First-principles data

RaN2 (C2/c, #15), (010)-oriented surface, film thickness 8.9 Å; rMS-RPBEl; vacuum work function: 1.3 eV
molybdenum dinitride (MoN2) (P-6m2, #187), (11-20)-oriented surface, film thickness 5.8 Å; r2SCAN+SOC; vacuum work function: 3.3 eV
Rh6CoPt2, (100)-oriented slab, approximately 11 Å thick, indexed in the ordered unit cell, with Ir on the outermost Rh sites; HSE06 hybrid DFT (remark: doubtful); vacuum work function: 4.9 eV
SrGa5 (P6/mmm, #191), (11-20)-oriented surface, film thickness 6.8 Å; optB88-vdW; vacuum work function: 3.7 eV
LaPdSb2 (P4/nmm), (100) surface, 4.5 Å film; HSE06 hybrid DFT (remark: doubtful); vacuum work function: 4.1 eV
Cu5Al, (10-10)-oriented slab, t_film ≈ 8 Å, surface ∥ parent {11-20}_hex, Ag replacing the outermost Cu; r2SCAN meta-GGA; vacuum work function: 4.1 eV
CaMgZn2Al (I-4m2, #119), (100)-oriented surface, film thickness 6.3 Å; MVS; vacuum work function: 3.4 eV
IrNiO4 (P2/c, #13), (001)-oriented surface, film thickness 7.5 Å; DFT (PBEsol) (remark: doubtful); vacuum work function: 6.0 eV
SrZn3 (C2/m, #12), (100)-oriented surface, film thickness 15.2 Å; r2SCAN meta-GGA; vacuum work function: 2.9 eV
AgCuTeO (P4/nmm, #129), (100)-oriented surface, film thickness 5.6 Å; SG4; vacuum work function: 4.8 eV
Ir2PdSi2 (P4/mbm, #127), (100)-oriented surface, film thickness 7.0 Å; BLYP; vacuum work function: 4.4 eV
Ti8Si (I4/mmm), (100) surface, 12.9 Å film; r2SCAN meta-GGA; vacuum work function: 3.7 eV